Within PET-OMat-S (machine-learned potential), ordered Mg0.75Hg0.25Te (P-43m, no. 215) is found to have an atomic volume of 35 Å³ per atom.
SrO2 (strontium oxide) (Cmcm, no. 63) was studied in HISS, where its calculated width of the largest electronic gap close to EF equals 5.364 eV and its calculated highest occupied to lowest unoccupied eigenvalue gap equals 5.364 eV.
Tl2PtCl6 (thallium platinum chloride) (Fm-3m, no. 225) was studied in r2SCAN+SOC, where its calculated min. direct gap equals 1.784 eV.
Within r²SCAN, Sr2Pt3AuGe4 (P-4m2) is found to have a N(E) within ~0.4 eV of EF of 0.409 states/eV per atom.
Within LDA, the (11-20) surface of CsYSnCl6 (cesium yttrium tin chloride) (P312, no. 149) (t_film = 10.8 Å) (remark: doubtful: it includes the strain energy of another functional's geometry) is found to have an E_surf of 0.2 J/m².
The (100) surface of Mn-Co-Ga compound MnCo5Ga2 (I4/mmm, no. 139) (t_film = 4.0 Å) was studied in GGA-PBEsol, where its N(E) within ~0.2 eV of EF equals 1.111 states/eV per atom, its spin polarization P close to the Fermi level equals -56.03 % and its highest spin moment of any atom equals 3.411 μ_B.
Within r²SCAN, Cu2ZnSnS4 (Pmn21) is found to have an a of 7.606 Å, a lattice constant b of 6.615 Å and a lattice parameter c of 6.304 Å.
The (100) surface of Ga2BN3 (Imm2, no. 44) (t_film = 4.4 Å) was studied in r²SCAN, where its average nearest-neighbor distance equals 1.638 Å, its geometric slab thickness excluding atomic radii equals 3.042 Å and its closest atom–atom distance equals 1.446 Å.
Within r²SCAN, a neutral Ti vacancy (next to 3 N) in Ti3GaCN (P-3m1) (48-atom cell) is found to have an average outward movement of the atoms coordinating the defect site of 0.067 Å and a maximum host-atom displacement of 0.085 Å.
the Hf-Pd-Ni-Al compound Hf3PdNi2Al3 (P-62m, no. 189) was studied in GGA-PBEsol, where its N(E) within ~0.4 eV of EF equals 0.468 states/eV per atom.
A film with its surfaces parallel to the (11-20) planes of ScCuO2 (scandium copper oxide) (slab thickness of about 10 Å) was studied in HSE, where its calculated min. direct gap equals 3.580 eV.
Zr2NiP2 (P63/mmc) was studied in N12 (remark: doubtful: it includes the strain energy of another functional's geometry), where its formation energy equals -1.5 eV/atom.